Calculated properties

When rhombohedral Al2CS (R3m) is calculated with GGA-PBEsol, the ΔHf is 0.05 eV atom⁻¹.